Formula & Symmetry & Case & Method & Remark & Result & experiment \\
\hline
chalcopyrite MgGeP$_{2}$ & - & shear strain of +2.25% between the [100] and [001] directions & MACE-MPA-0 (machine-learned potential) & - & lowest zone-centre optic mode frequency (negative when imaginary) 104.8 1/cm & - \\
Zn$_{5}$MgS$_{6}$ & P3m1 & - & GW (G₀W₀@HSE06) & - & theoretical minimum direct energy gap 4.013 eV & - \\
Nb$_{2}$CaO$_{6}$ & C2/m & - & DFT-r2SCAN & - & ΔH$_{f}$ -3.11 eV/atom & Nb2CaO6 (Pbcn): formation enthalpy = -2675.2 kJ/mol (298 K) \\
GaGd$_{3}$O & Pm$\bar{3}$m & uniaxial strain ε = -2.4% along [001] & MACE-MPA-0 (machine-learned potential) & not the ground state & average volume per atom 21.8 Å³ per atom & - \\
Ba2Ni2In & R-3m & at 4 GPa & DFT-PBEsol & - & lowest zone-centre optic mode frequency (negative when imaginary) 31.39 1/cm & - \\
InGaBAlP$_{4}$ & Pm & [001] axis strained by -3.6%, remaining dimensions unchanged & MACE-MPA-0 (machine-learned potential) & without LO-TO splitting & highest optical phonon frequency at Γ 537 1/cm & - \\
K2NiF4-type Ca$_{2}$SiO$_{4}$ & - & shear strain of +3% between the [001] and [100] directions & MACE-MPA-0 (machine-learned potential) & - & energy difference ΔE with respect to the unstrained lattice 3.462 meV per atom; shear stress τ 3.362 GPa & - \\
IrIn & Pm-3m & - & optB88-vdW & - & average volume per atom 17.5 Å³ per atom & - \\
GaV & P2$_{1}$/m & - & DFT-r2SCAN & - & average DOS within approximately ±0.4 eV of the Fermi level 0.543 states/eV per atom & - \\
Ti$_{6}$BSb$_{2}$ & P$\bar{6}$2m & - & rev-vdW-DF2 & - & theoretical energy gap 0.00 eV & - \\
Nb4AsP3 & C2 & - & optB88-vdW & doubtful: it includes the strain energy of another functional's geometry & ΔH$_{f}$ -0.91 eV/atom & - \\
ZnHgPb2O6 & R3 & - & DFT-PBEsol & - & average volume per atom 13.3 Å³ per atom & - \\